{"compound": "SnPb5SeTeS4", "space_group": "Pm", "method": "PBEsol", "mixing enthalpy with respect to Pm SnPb5SeTe5 and Pm SnPb5SeS5 [meV per atom]": 24.93}
{"compound": "Pb5SnSeTe3S2", "space_group": "No. 6", "method": "HSE06", "mixing enthalpy with respect to Pm SnPb5SeTe5 and Pm SnPb5SeS5 [meV per atom]": 34.55}